Calculations on LaCuAl3 (space group #107) (after r2SCAN structural relaxation) with DFT (PBEsol) yield an areal ballistic conductance for transport normal to the (001) plane of 0.323 ×10¹⁵ S/m², an areal ballistic conductance for transport normal to the (100) plane of 0.398 ×10¹⁵ S/m², an areal ballistic conductance for transport normal to the (110) plane of 0.370 ×10¹⁵ S/m², an areal ballistic conductance for transport normal to the (101) plane of 0.396 ×10¹⁵ S/m² and an areal ballistic conductance for transport normal to the (111) plane of 0.371 ×10¹⁵ S/m².

With DFT (r2SCAN), we obtain for In on W's site in WSi2 (space group I4/mmm) (remark: not checked against measurements; may not be converged with the cell's size) an In impurity formation energy, referenced to bulk In and bulk W of 5.53 eV.

Calculations on Fe diffusion via vacancies in TiSi2 (space group #70) (substituting for Ti, as a complex with a vacant Ti site, axes ordered a < b < c) with PBEsol on r2SCAN geometries (remark: not checked against measurements) yield a binding energy of the solute–vacancy pair (positive values mean binding) of 0.39 eV.

Calculations on the reaction Hf* + 4 F* + SiBr4(g) → Hf vacancy + HfF3Br(g) + SiFBr3(g) at a top Hf atom (originally bonded to 6 F) on HfF4(100) (1.52 nm² cell) with HSE06-D3(BJ)//r2SCAN+rVV10 (remark: r2SCAN+rVV10 missed its lab check on which materials etch) yield a ΔE_rxn per atom removed (overall reaction) of 2.93 eV.

Calculations on a H dopant on an O site (H_O) in beta-Ga2O3 (3-fold O site with 2 tetrahedral Ga neighbors, q = +1) with DFT (r2SCAN) yield a minimum principal value of the onsite force-constant tensor Φ_ii of the hydrogen atom of 2.2 eV/Å², a H self-force constant in the principal direction of intermediate stiffness of 4.2 eV/Å² and a maximum principal value of the onsite force-constant tensor Φ_ii of the hydrogen atom of 8.3 eV/Å².

With scalar-relativistic r2SCAN, we obtain for an isolated pair of neutral Cd and Sn atoms (lowest electronic state found, spin-unrestricted) a ⟨S²⟩ value at R = 2.4 Å of 2.01 and a ⟨S²⟩ value at R = 2.6 Å of 2.02.

With DFT (r2SCAN), we obtain for interstitial H near the interface of amorphous Al2O3 on amorphous SiO2 (0.3 Å into the amorphous SiO2 from interface 2, bonded to 1 O at charge +1, bonded to 1 Al at charge -1) (remark: one site in one model; the H stays a proton, with its electrons on the stack's own atoms; the same calculation in HSE06 missed its lab check) a U_eff (q = 0) of -2.50 eV.

Calculations on the gas-phase reaction Co(MeCp)2 + HF → Co(MeCp)F + MeCpH with r2SCAN-D4//PBE0-D3(BJ) (remark: not checked against measurements; a ground state's spin is unsure) yield a ΔrH(298 K) of 99.4 kJ/mol.

With rev-vdW-DF2//r2SCAN+rVV10, we obtain for the reaction GeH2(g) + Cl* → GeH2Cl* (insertion in a surface bond) at a surface Ge atom next to Ge on Cl-passivated Si(001)-(2×1) (2.36 nm² supercell) (remark: not checked against measurements; a barrierless path may exist) an activation energy from the adsorbed state of 0.02 eV, a ΔE_TS with reactants at infinite separation as reference of -0.49 eV, a reverse barrier of 1.55 eV and an energetic span of the reaction path (largest rise from any state to a later one) of 0.02 eV.

Calculations on the Ni(acac)2/purge/AlCl3/purge/H2/purge sequence for thermal ALD of NiAl on Al/Ni-terminated NiAl(110) (doses: 10 Pa for 2 s then 100 Pa for 10 s then 100 Pa for 10 s, with 5 s purges, acac: acetylacetonate) with a mean-field microkinetic model on r2SCAN+rVV10//rev-vdW-DF2 (worse than guessing on published processes) (remark: this model missed its lab check; the model has no sink for the precursor's carbon, so any that stays limits growth; saturation is unsure, as dense layers rebuild the surface; no growth of NiAl, with solid Al2O3 favoured; that may be false, as this functional puts deposition too far uphill) yield a net growth per cycle of aluminum at a deposition temperature of 100 °C of 0.00 atoms/nm² and a net growth per cycle of nickel at a deposition temperature of 100 °C of 0.00 atoms/nm².

With rev-vdW-DF2//r2SCAN+rVV10, we obtain for the reaction 1/2 H2(g) → H(surface) on initially bare Cu(111), after adsorbing 13.7 H per nm² (0.66 nm² cell) (remark: r2SCAN+rVV10 missed its lab check) a mean differential reaction energy over the range from zero to this coverage of -0.17 eV and an incremental reaction energy, averaged from 9.1 per nm² up to this coverage of -0.11 eV.

With PBEsol on HSE06 geometries, we obtain for the F–Li complex (F_O–Li_Zn) in InGaZnO4 (space group #10) (Ga and Zn ordered in rows, charge +1, spin 1/2, on the O site with 3 In and 1 Zn at a mean 2.12 Å, about Cs symmetry, nucleus: In with 6 O at 2.14 to 2.24 Å, 4.58 Å from the atom with the most spin, mean of 2 alike) (remark: the isotropic part lacks core polarization) an A_iso(¹¹⁵In) of -19.9 MHz and an axial hyperfine parameter b for indium-115 (with A∥ = a + 2b) of 0.45 MHz.

Calculations on polar o-Hf0.5Zr0.5O2 with 6.25% of the cations replaced by Cr and 1.56% of the O sites left vacant as compensation (zero stress, single Hf15Zr15Cr2O63 SQS, single domain, axis 1 ∥ long axis, axis 3 ∥ P (fluorite reference)) with DFT (r2SCAN) (remark: not checked against measurements) yield a piezo coefficient d33 of -2.6 pm/V, a piezo coefficient d31 of -3.4 pm/V, a piezo coefficient d32 of -1.6 pm/V, a piezo coefficient d15 of -3.9 pm/V, a piezo coefficient d24 of 6.6 pm/V and an effective piezoelectric coefficient d33,f of a clamped film along c of -4.04 pm/V.

With DFT (r2SCAN), we obtain for an O atom (bonded to 1 In and 2 Ga; 3.80 Å from the defect) at an O vacancy holding two H (charge +2; as one H on metal and a hydroxyl; the missing O was bonded to 2 In and 2 Ga; nearest metals Ga at 1.8 Å, Ga at 2.2 Å, In at 2.4 Å, In at 2.5 Å and Zn at 3.5 Å) in amorphous 4:2:3 indium-gallium-zinc oxide (remark: not checked against measurements; a learned potential made the glass; without the cell's charged background, about 0.2 eV higher per unit of positive charge; with the core hole its sign may differ) an initial-state O 1s core-level binding energy shift relative to the O average in the defect-free film of -0.32 eV and a change in the atom's initial-state O 1s binding energy on introducing the defect of 0.07 eV.

Calculations on the gas-phase reaction SeCl(NiPr2) → SeCl + NiPr2 with PBE0-D3(BJ) yield a Se-N bond length to the leaving ligand in the reactant of 1.762 Å, a total Wiberg-Mayer bond order to the leaving ligand of 1.14, a relaxed force constant of the dissociating bond of 414 N/m, a Bader charge of the leaving ligand in the reactant of -0.26 e and a vertical electronic dissociation energy (unrelaxed fragments) of 278 kJ/mol.

With ωB97M-V//ωB97X-D3(BJ), we obtain for the gas-phase dissociation AlH3(py)⁺ → AlH2(py) + H⁺ (py: pyridine) (remark: not checked against measurements) a D(0 K) of 8.51 eV.

With r2SCAN+rVV10, we obtain for wurtzite AlN doped with 8.33% Y on the cation sites ((0001) film, 0% epitaxial strain, one Al44Y4N48 SQS supercell) an effective coordination of Al atoms of 4.0, an average first-shell bond length of Al of 1.899 Å, an effective coordination of Y atoms of 4.1, an average first-shell bond length of Y of 2.191 Å, an effective coordination of N atoms of 3.8 and an average first-shell bond length of N of 1.906 Å.

Calculations on breakdown of Al(C2H5)Cl2 already adsorbed on Al/Ir-terminated IrAl(110) into AlCl2* and C2H5* with optB88-vdW//rev-vdW-DF2 (remark: this method puts whole depositions too far uphill) yield a reaction energy with each species adsorbed separately of -0.20 eV.

Calculations on EuGe2-type CaSi2 (after r2SCAN structural relaxation) with PBEsol + Boltzmann transport with a constant relaxation time (remark: the same calculation in r2SCAN missed its lab check on Hall coefficients for a constant mean free path; the mean Hall coefficient's sign depends on the scattering that is assumed) yield a low-field Hall coefficient R_0 for H ∥ a at T = 295 K of -0.884 ×10⁻¹⁰ m³/C, a low-field ordinary Hall coeff. (295 K, B ∥ c, n-type negative) of -7.59 ×10⁻¹⁰ m³/C and a direction-averaged ordinary low-field Hall coefficient R_H at 295 K (negative for electrons) of -3.12 ×10⁻¹⁰ m³/C.

Calculations on an O atom (bonded to 3 In and 1 Zn; 3.27 Å from the defect) at interstitial H (charge -1; as a hydroxyl; nearest metals Zn at 2.3 Å, Ga at 2.4 Å, In at 2.6 Å, In at 2.6 Å and In at 2.9 Å) in amorphous 10:1:1 indium-gallium-zinc oxide with DFT (r2SCAN) (remark: such values missed their lab check; a learned potential made the glass; it may ionize in a larger cell; metals trap two of the electrons, and in HSE06 such forms are almost never as stable as charge +1; includes a lasting rearrangement of the glass) yield a NQCC C_Q for ¹⁷O of 1.69 MHz and an electric-field-gradient (EFG) asymmetry η of 0.85.

With r2SCAN+rVV10, we obtain for an inhibitor layer of acetylacetone (enol) (bound by Hacac + OH* → C5H7O2* + H2O) on wurtzite-type CoO(0001) surface with a bridging OH coverage of 5.7 nm⁻² (model of the native oxide of Co) (1.40 nm² supercell, coverage of 0.7 molecules/nm²) a surface coverage θ from the molecules' van der Waals radii of 0.22, a largest pinhole diameter of 8.7 Å and a mean molecular height above the surface, measured to the topmost atom of 3.5 Å.

With HISS, we obtain for a Si dangling bond (back-bonded to two Ge and one Si) near the HfO2/SiO2/Si0.75Ge0.25(001) interface with Si0.75Ge0.25 strained to Si (0.6 Å into the Si0.75Ge0.25 from interface 4, the lower (001) face of Si0.75Ge0.25 against SiO2, total charge 0, reaction: Si• + HCl → Si-Cl + H) (remark: one path at one site in one model; the released atom ends up bonded, not free; not checked against measurements) an energy of the reaction-path starting point relative to the neutral dangling bond and HCl at infinite separation of 1.31 eV, an energy of the final state with respect to the neutral dangling bond plus free HCl of 1.01 eV and an energy of the separated products relative to the separated reactants of 1.40 eV.

Calculations on an intermediate in the gas-phase formation of WCl5I and AlClI2 from WCl6 and AlI3 via ligand exchange (off-path singlet with both the original and the newly formed bonds) with PBE0-D3(BJ)//ωB97X-D3(BJ) (remark: not checked against measurements) yield a H(298 K) − ΣH(free reactants, 298 K) of 11.7 kJ/mol.

With hybrid DFT (HSE06), we obtain for a Ni dopant on a Si site (Ni_Si) in zinc blende SiC a nearest-neighbour Ni–C distance, charge state +2 of 1.89 Å, an off-center displacement of Ni (charge state +2) of 0.02 Å, a nearest-neighbour Ni–C distance, charge state +1 of 1.91 Å, an off-center displacement of Ni (charge state +1) of 0.03 Å, a nearest-neighbour Ni–C distance, charge state 0 of 1.95 Å and an off-center displacement of Ni (charge state 0) of 0.02 Å.